Within PBEsol ΔSCF on r2SCAN geometries, a Pd-for-Al substitution (Pd_{Al}) in alpha-Al2O3 (R-3c) (charge +1, atom: Al with 6 O at 1.82 to 2.04 Å, 2.7 Å from the defect) (remark: such values missed their lab check, which had only other elements) is found to have an Al 2p core-level shift relative to the perfect crystal of 0.65 eV.

An Al atom (bonded to 4 O at 1.76 to 1.81 Å; 3.1 Å from the defect's centre; 1.2 Å into the amorphous Al2O3 from the interface) at an O vacancy (charge 0; 2.0 Å into the amorphous Al2O3 from the interface) in a stack of amorphous Al2O3 film on amorphous InGaZnO4 was studied in PBEsol ΔSCF on HSE06 geometries (remark: atoms' shifts narrowly missed their lab check; one small model of the interface; includes a wider rearrangement of the stack; the frozen core made Al's shifts 12% off in test molecules; not converged with the cell's size), where its E_B − ⟨E_B⟩ for Al 2p (average taken inside the amorphous Al2O3 without the defect) equals 0.40 eV and its initial-state (IS) core-level shift ΔE_IS of Al 2p, with the mean binding energy inside the defect-free amorphous Al2O3 taken as zero equals 0.48 eV.

A Ge-for-Al substitution next to a N-site vacancy (Ge_{Al}–V_{N}) in wurtzite AlN (charge +2, atom: Al with 3 N at 1.83 to 1.85 Å, 2.1 Å from the defect) was studied in PBEsol ΔSCF on r2SCAN geometries (remark: such values missed their lab check, which had only other elements), where its Al 2p core-level shift relative to the perfect crystal equals 1.37 eV.

Within PBEsol ΔSCF on HSE06 geometries, an Al atom (bonded to 4 O at 1.68 to 1.89 Å; 1.9 Å from the defect's centre; 0.9 Å into the amorphous Al2O3 from the interface) at an O vacancy (charge +2; 1.2 Å into the amorphous Al2O3 from the interface) in a stack of amorphous Al2O3 film on amorphous SiO2 (remark: atoms' shifts narrowly missed their lab check; one small model of the interface; includes a wider rearrangement of the stack; the frozen core made Al's shifts 12% off in test molecules) is found to have an Al 2p CLS vs. the same atom with the defect absent of 1.87 eV, a contribution of initial-state effects to the aluminum 2p XPS shift compared with the same atom without the defect of 1.91 eV and a final-state contribution to the Al 2p core-level shift relative to the same atom without the defect of -0.04 eV.

An Al atom (bonded to 3 O at 1.75 to 1.83 Å and 1 Al at 2.54 Å; 1.5 Å from the defect's centre; 3.1 Å into the amorphous Al2O3 from the interface at the N face (000-1) of Al0.25Ga0.75N) at an O vacancy (charge 0; 2.9 Å into the amorphous Al2O3 from the interface at the N face (000-1) of Al0.25Ga0.75N) in a stack of Al2O3 film on the Al0.25Ga0.75N(0001) substrate was studied in r2SCAN ΔSCF on HSE06 geometries (remark: atoms' shifts narrowly missed their lab check; one small model of the interface; the glass has partly ordered; the frozen core made Al's shifts 12% off in test molecules; includes this model's interface dipole), where its Al 2p binding energy minus its average over interior sites of the Al0.25Ga0.75N without the defect equals 0.15 eV.

An Al atom (bonded to 4 O at 1.77 to 1.86 Å; 0.9 Å into the amorphous Al2O3 from the interface) in a stack of amorphous HfO2 film on amorphous Al2O3 was studied in r2SCAN ΔSCF on HSE06 geometries (remark: atoms' shifts narrowly missed their lab check; one small model of the interface; the frozen core made Al's shifts 12% off in test molecules), where its E_B − ⟨E_B⟩ for Al 2p (average taken inside the amorphous Al2O3) equals 0.13 eV.

Within HSE06 ΔSCF, an Al atom (bonded to 5 O at 1.82 to 1.87 Å; 4.0 Å into the amorphous Al2O3 from the interface) in a stack of Al2O3 on cation-terminated In0.5Ga0.5As(001) (remark: atoms' shifts narrowly missed their lab check; one small model of the interface; the alloy is an ordered stand-in; the frozen core made Al's shifts 12% off in test molecules) is found to have an E_B − ⟨E_B⟩ for Al 2p (average taken inside the amorphous Al2O3) of -0.24 eV.

An Al atom (bonded to 6 O at 1.85 to 2.02 Å; at the interface) in a stack of a-Al2O3 on (-201)-oriented β-Ga2O3 was studied in HSE06 ΔSCF (remark: atoms' shifts narrowly missed their lab check; one small model of the interface; the glass has partly ordered; the frozen core made Al's shifts 12% off in test molecules), where its E_B − ⟨E_B⟩ for Al 2p (average taken inside the amorphous Al2O3) equals 0.41 eV.